Calculated properties

At the HSE06 on r²SCAN geometries level, interstitial helium at a coherent (111) twin boundary in carborundum (SiC) (F-43m) (rotation twin, q = 0) (remark: not checked against measurements) shows a ΔE_seg, most favourable site in the fault, negative values favouring segregation of -0.557 eV.
At the r²SCAN+rVV10 level, tetragonal P42/nmc ZrO2 with Be substituting 3.12% of the cation sites and charge-compensating vacancies on 1.56% of the O sites (σ = 0, single SQS configuration, Zr31BeO63) (remark: this method missed its lab check) shows an E − E_Pca2_1 of -4.7 meV per formula unit.
According to r²SCAN+rVV10, the removal of one surface atom as GaCl3(g) on GaN(0001), with OH on three in four of the top Ga atoms and H2O on the rest, after replacing 8.6 OH per nm² by Cl (1.05 nm² cell) (remark: not checked against measurements; a rebuilt layer, which a real surface needn't reach; an upper bound; the polar slab has an unscreened field; the starting surface has a lower form) has an E_removal (easiest site found, any ligands from the surface) of 3.15 eV.
At the DFT (PBEsol) level, polar orthorhombic (Pca21) ZrO2 with Si on 6.25% of the cation sites ((111) film at 0% biaxial strain, one quasi-random Zr30Si2O64 cell) (remark: not checked against measurements) shows a mean strain-clamped static permittivity, electronic plus ionic of 27.5, a clamped out-of-plane dielectric constant of the film (static) of 28.2, an average high-frequency dielectric constant ε_∞ of 5.37, a static dielectric constant for E ∥ a (long axis), clamped cell of 20.7, a strain-clamped static dielectric constant ε_bb of 30.3 and a static dielectric tensor component ε_33 at fixed strain, with 3 along the polar axis c of 31.7.
According to PBEsol ΔSCF on r²SCAN geometries, a complex of a Si atom occupying a Zr lattice site and interstitial O in m-zirconium(IV) oxide (charge 0, atom: Si with 5 O at 1.66 to 1.80 Å, part of the defect) (remark: such values missed their lab check; the frozen core may make Si's shifts 10 to 20% too large) has a Si 2p core-level shift with respect to Si_Zr in the 0 charge state of 0.03 eV.
According to r²SCAN on r²SCAN+rVV10 geometries, one CO2 molecule in low-density amorphous SiO2 (most favorable site in one cell, center to nearest glass atom 2.85 Å before insertion, shortest contact after insertion 2.86 Å for C–O) (remark: not checked against measurements; the glass is a bond-switching model) has an E(host + dissolved gas) − E(host) − E(free gas) of -0.23 eV.
At the B2GP-PLYP-D3(BJ)//ωB97X-D3(BJ) level, the gas-phase dissociative ionization e⁻ + Si(NMe2)(OH) → Si(OH)⁺ + NMe2 + 2 e⁻ (remark: not checked against measurements) shows a thermodynamic energy threshold E_thr at 0 K of 10.60 eV.
According to r2SCAN meta-GGA, InGaZnO4 (R3m) with Ta on 25% of the Ga sites (3.1×10²¹ cm⁻³) (crystal with Ga and Zn in separate layers, periodic array of neutral dopants, at the undoped r2SCAN lattice, no spin-orbit coupling) (remark: not checked against measurements; dopant states pin the Fermi level, so the carrier count is an estimate) has an energy shift of the top of the valence band on doping, with the cores of the host atoms lined up of -0.212 eV, a VBM spectral weight of 92 %, a Ta-projected weight of the valence-band edge of 0.8 %, an E_v(minority spin) − E_v(majority spin) of 0.014 eV, a change in CBM energy due to doping, with the host atom cores as reference of -0.037 eV and an unfolded spectral weight of the conduction band minimum of 96 %.